First-principles data

With r2SCAN, we obtain for Rb4TiO4 (P-421c) a net moment of 0.00 μB/atom.